## InGaZnO4 (amorphous, quench rate = 3 K/ps), Zn atom (neighbours O at 1.93, 1.98, 2.09 and 2.17 Å; nearest metal In at 3.07 Å; 3.97 Å from the defect) at an O vacancy (charge +1; the missing O was bonded to 2 In, 1 Ga and 1 Zn; nearest metals Zn at 1.8 Å, In at 2.0 Å, Ga at 2.1 Å, In at 3.1 Å and Ga at 3.6 Å)
HSE06 on r²SCAN geometries results
remark: a learned potential made the glass; it may ionize in a larger cell; this form is never the stable one in HSE06
s-orbital spin population in the atom's PAW sphere: 0.006 electrons
spin-up minus spin-down p occupancy of the atom's PAW sphere: 0.003 electrons
local d spin magnetization in the PAW sphere: 0.000 electrons